Calculated properties

When interstitial H near the pseudomorphic Al0.25Ga0.75As/GaAs(001) interface (in the GaAs, 5.7 Å from interface 1, relaxed at charge +1 with bonds to 1 As + 1 Ga and at charge -1 with bonds to 1 Ga) is calculated with HISS (remark: one site in one model; a metastable level in HSE06; its depth differs with its charge; the same calculation in HSE06 missed its lab check), the transition level above valence band of GaAs (0/-1) is 0.62 eV.
We ran HSE on a vacant arsenic site near the boundary between the Al2O3 overlayer and gallium-terminated GaAs(001) (interface 1, upper (001) surface of GaAs, cation-terminated, adjoining Al2O3: site 4.7 Å within GaAs, bonded to 4 Ga) (remark: one site in one model; one charge is only metastable; this method missed its lab check) and found that its transition level above valence band of GaAs (+2/+1) is -0.27 eV, its transition level below conduction band of GaAs (+2/+1) is 1.52 eV, its transition level above valence band of amorphous Al2O3 (+2/+1) is 2.47 eV and its transition level below conduction band of amorphous Al2O3 (+2/+1) is 2.96 eV.
When interstitial H near the interface of HfO2 on GaAs(110) (0.0 Å into the GaAs from interface 2, the lower (110) face of GaAs against HfO2, bonded to 1 H at charge +1, bonded to 1 Hf at charge -1) is calculated with r²SCAN (remark: one site in one model; the defect moves or rebonds away from this site; the same calculation in HSE06 missed its lab check), the transition level above valence band of GaAs (+1/-1) is 0.65 eV.